With r2SCAN, we obtain for Sn$_2$CuPd$_6$ (space group P4$_2$/mnm) a computed E$_g$ of 0.00 eV.